Simulation summary

MnAg4Au5 (P4/mmm)
functional: DFT-r2SCAN
dNN(Mn–Au): 2.81 Å
dNN(Ag–Au): 2.84 Å

RaCa4Te5 (radium calcium telluride) (No. 12)
functional: r2SCAN shifted to the HSE06 gap with spin–orbit coupling
theoretical absorption edge offset above Eg: 0.79 eV
lowest photon energy with direct absorption coefficient α_dir ≥ 10 μm⁻¹: 3.23 eV
direct optical absorption coefficient α at λ = 589 nm: 0.00 per μm
ideal solar conversion efficiency of a 0.5 micron thick PV cell without phonon-assisted absorption: 5.2 %

LuNpO4 (lutetium neptunium oxide) (No. 123)
functional: r2SCAN+U
V/N: 12.2 Å3/atom

Ag2Cr2AsS6 (No. 12)
functional: DFT-r2SCAN
mh* along b: 0.74 mₑ
effective mass of holes in the a direction: 1.4 mₑ
hole effective mass perpendicular to the ab plane: 48 mₑ

Y2BiS (yttrium bismuth sulfide) (No. 166)
functional: r2SCAN+rVV10
centre of gravity of the occupied S 3p states with respect to the Fermi energy: -5.32 eV

Pb4Sn2Sb2O13 (No. 44), 119Sn Mössbauer spectrum
functional: DFT-r2SCAN
Sn isomer shift δ (vs. CaSnO3 or SnO2): 0.06 mm/s
Sn quadrupole splitting: 0.53 mm/s
tin electric field gradient (Vzz): -6.28 ×10²¹ V/m²
EFG asymmetry parameter η at the Sn site: 0.26

V-Ni-Pt compound VNi4Pt4 (No. 1)
functional: DFT-r2SCAN
dNN(Ni–Pt): 2.54 Å
dNN(V–Pt): 2.58 Å

PmNpO4 (promethium neptunium oxide) (No. 127)
functional: r2SCAN shifted to the HSE06 gap
ordinary-ray index of refraction at a wavelength of 589 nm: 2.24
refractive index along the c axis at 589 nm: 2.21

CdScF5 (C2/c)
functional: DFT-r2SCAN
ΔEf: -3.45 eV per atom

Ca2BiTaO6 (calcium bismuth tantalum oxide) (No. 148)
functional: r2SCAN shifted to the HSE06 gap with spin–orbit coupling
lowest photon energy with direct absorption coefficient α_dir ≥ 1 μm⁻¹: 3.09 eV
theoretical absorption edge offset above Eg: 0.09 eV
lowest photon energy with direct absorption coefficient α_dir ≥ 10 μm⁻¹: 3.41 eV
direct optical absorption coefficient α at λ = 589 nm: 0.00 per μm
ideal solar conversion efficiency of a 0.5 micron thick PV cell without phonon-assisted absorption: 3.8 %

AlPSe (No. 11)
functional: r2SCAN with spin–orbit coupling
energy separation of the spin-split valence bands: 0.00 meV
valence-band spin-splitting strength αv: 0.00 eV Å
CB spin splitting: 0.00 meV
spin-splitting coefficient αCB: 0.00 eV Å

C8H20Ga2O2 (No. 2)
functional: r2SCAN+rVV10
average Bader charge of Ga: 1.45 e
average Bader charge of H: 0.02 e
average Bader charge of C: -0.13 e
average Bader charge of O: -1.13 e